First-principles data

formula; space group; expt.; method; result
triclinic Pd3Ni3Cu2AuIn3; P-1; -; DFT-r2SCAN; average distance from Cu to its 12 nearest neighbors 2.737 angstrom
CuAu-type InGaAs2; -; Ga0.5In0.5As (alloy): band gap 0.8 eV (polycrystal, 100 K, direct, n = 5e16 to 2.5e18 cm-3, photoconductivity); r²SCAN0; calculated band-gap energy 1.51 eV